Computed values

Crystal & System & Functional & Remark & ε(+1/0) above the valence band of orthorhombic-phase Hf0.5Zr0.5O2 [eV] & ε(0/-1) above the valence band of orthorhombic-phase Hf0.5Zr0.5O2 [eV] \\
\hline
an O vacancy with added H near the interface of orthorhombic Hf0.5Zr0.5O2(100) on amorphous SiO2 & 1.8 Å into the orthorhombic Hf0.5Zr0.5O2 from interface 1 & HSE06 & one site in one model; a metastable level; this method missed its lab check & 4.94 & 4.52 \\